{"compound": "rhodium–platinum neutral-atom pair in isolation", "system": "lowest electronic state found, interaction energy divided by the bare nuclear Coulomb repulsion", "method": "scalar-relativistic r2SCAN", "remark": "not checked against measurements", "screening function φ(0.9 Å)": 0.00747, "screening function φ(1 Å)": 0.00501}
{"compound": "the reaction Ru(hfac)2* → Ru(hfac)* + hfac* on Ru(0001)", "system": "hfac: hexafluoroacetylacetonate", "method": "optB88-vdW//rev-vdW-DF2", "remark": "the same calculation in rev-vdW-DF2 missed its lab check", "Ea from the adsorbed reactant [eV]": 1.02}
{"compound": "bixbyite indium oxide", "system": "substitutional N on the O site next to substitutional N on the O site, charge +3, spin 1/2, about C1 symmetry, nucleus: In with 5 O at 2.08 to 2.17 Å, 2.75 Å from the atom with the most spin", "method": "r2SCAN on HSE06 geometries", "¹¹⁵In nuclear quadrupole coupling constant [MHz]": 218, "integrated spin magnetization in the atom's Voronoi volume [electrons]": 0.006}
{"compound": "gas-phase fragmentation of precursor ion InF(OH)⁺ to product ion InF⁺ and neutral OH", "method": "ωB97M-V//ωB97X-D3(BJ)", "remark": "not checked against measurements", "dissociation energy at 0 K [eV]": 3.18}